| formula | symmetry | system | theory | remark | result |
|---|---|---|---|---|---|
| C5FeO5 | No. 15 | at 0.5 GPa | HSE06+D3 | doubtful | hole mass (harmonic mean over directions) 6.219 m_e |
| Kr | Fm-3m | - | HSE06+D3 | doubtful | hole mass (harmonic mean over directions) 2.826 m_e |
| NaIn3As2Se2 | P-4m2 | on the lattice of CuIn3As2Se2 | GGA-PBEsol | - | hole mass (harmonic mean over directions) 0.188 m_e |
| B-Ta2O5 | C2/c | - | GGA-PBEsol | - | hole mass (harmonic mean over directions) 3.866 m_e |
| C14H8Se2 | No. 61 | at 4 GPa | N12 | - | hole mass (harmonic mean over directions) 1.062 m_e |
| Be3ZnS2Te2 | No. 156 | - | AK13 | - | hole mass (harmonic mean over directions) 0.403 m_e |
| Pb5HgS4Se2 | No. 187 | - | r²SCAN | doubtful: the gap is so narrow that the bands may be inverted | hole mass (harmonic mean over directions) 0.267 m_e |
| NaBSe2 | No. 122 | - | GGA-PBEsol | - | hole mass (harmonic mean over directions) 0.368 m_e; shear modulus (Hill average) 17.66 GPa; Young's modulus (Hill average) 47.48 GPa; elastic constant C11 109.0 GPa; elastic constant C12 34.57 GPa |
| LiCdBN2 | No. 119 | lattice fixed to that of LiMgBN2 | r²SCAN | - | hole mass (harmonic mean over directions) 0.849 m_e; elastic constant C11 122.4 GPa; elastic constant C12 174.3 GPa; elastic constant C13 157.9 GPa; elastic constant C33 221.1 GPa |
| Ca2AuO2I | No. 166 | - | MGGAC | - | hole mass (harmonic mean over directions) 0.640 m_e |
| MgTiIrGa | F-43m | - | LDA | - | hole mass (harmonic mean over directions) 0.703 m_e |
| CsSrCO3F | P-6m2 | - | GLLB-SC | doubtful | hole mass (harmonic mean over directions) 2.747 m_e |
| Cd5Be2Se2Te5 | No. 160 | - | GGA-PBEsol | - | hole mass (harmonic mean over directions) 0.239 m_e |
| C22I14 | No. 12 | - | r2SCAN+D3(BJ) | doubtful | hole mass (harmonic mean over directions) 1.350 m_e |
| MgZn4Se2Te3 | No. 160 | - | r²SCAN | - | hole mass (harmonic mean over directions) 0.302 m_e |
| Ba5SnS6 | C2/m | - | AK13 | doubtful | hole mass (harmonic mean over directions) 1.798 m_e |
| zinc-blende SiSn | - | +1.5% biaxial strain parallel to (111), zero out-of-plane strain | rMS-RPBEl | - | hole mass (harmonic mean over directions) 0.088 m_e; energy relative to the unstrained cell 5.581 meV/atom; mean in-plane stress, positive in tension 2.148 GPa |
| C8H6Te2 | P21/c | at 1.5 GPa | rVV10 | doubtful | hole mass (harmonic mean over directions) 0.771 m_e |
| Cs2NbO3F | No. 107 | - | LAK | - | hole mass (harmonic mean over directions) 1.737 m_e |
| KNaBi2Ti4O12 | Amm2 | - | GGA-PBEsol | doubtful: it relaxed to a cell whose proportions differ from the given one's by over 8% | hole mass (harmonic mean over directions) 1.521 m_e |
| Sr4Sn3O10 | No. 139 | +0.8% (100) biaxial strain | r2SCAN+rVV10 | - | hole mass (harmonic mean over directions) 1.275 m_e |
| Cd3Zn3Se5Te | No. 156 | +1.6% (0001) biaxial strain | GLLB-SC | - | hole mass (harmonic mean over directions) 0.303 m_e |
| Ga4AlAsP4 | No. 44 | - | r²SCAN | - | hole mass (harmonic mean over directions) 0.253 m_e |
| InGaP2 | No. 156 | -3% (0001) biaxial strain | r²SCAN | - | hole mass (harmonic mean over directions) 0.303 m_e; energy relative to the unstrained cell 23.44 meV/atom; mean in-plane stress, positive in tension -5.584 GPa |